First-principles data

Fe-Ru compound FeRu (Pm-3m, No. 221) / r2SCAN / volume: 13.0 Å³ per atom
Y2Ir3Ge5 (Ibam) / r2SCAN / volume: 17.9 Å³ per atom